Task: estimate the DD-PBE0 on HSE06 geometries result for Sb incorporated on the N sublattice in beta-silicon nitride (defect charge -1, S = 1/2, N position (3 × Si, d_avg = 1.74 Å), ~Cs point symmetry) (remark: this charge is never the stable one).
Answer: total spin population on the N atoms 0.37 electrons, total spin population on the Sb atoms 0.01 electrons and total spin population on the Si atoms 0.62 electrons